According to RPBE, diffusion of the pair of substitutional P and a vacancy on Si sites along the (112)[1-10] symmetric tilt grain boundary in C11b MoSi2 (remark: not checked against measurements) has a diffusion barrier along [1-10] of 1.72 eV, a diffusion barrier along [11-1] of 2.40 eV, a migration barrier along the easiest direction, referenced to bulk of 0.95 eV and a migration barrier in the easiest direction minus the bulk's, plus the segregation energy of -0.88 eV. At the DFT-r2SCAN level, Ca migration by the vacancy mechanism in RhAl (Pm-3m) (on Rh's site, paired with a vacancy of Rh) (remark: not checked against measurements; an upper bound; activation energies built on it missed their lab check) shows a migration barrier in all three dimensions of 3.64 eV and a maximum saddle-point energy of the dopant-moving jumps, with the lowest dopant–vacancy pair as zero of 1.86 eV. According to optB86b-vdW on r2SCAN geometries, Cd migration by the interstitial mechanism in Pd2Si (P-62m) (remark: not checked against measurements; the whole cell distorts, so it may depend on the cell's size; a lower path may be missing) has a barrier to migration parallel to the (001) plane of 3.81 eV, an upper bound on the migration barrier for three-dimensional diffusion of 3.98 eV and a highest saddle-point energy along the Cd diffusion path relative to bulk Cd of 4.58 eV. At the DFT-HSE06 level, interstitial vanadium diffusion in rutile GeO2 (path: the lowest for long-range travel along one line, charge +2) (remark: not checked against measurements) shows a migration energy ΔEm of 1.46 eV and a migration volume ΔVm = ∂Em/∂P of 2.1 Å3.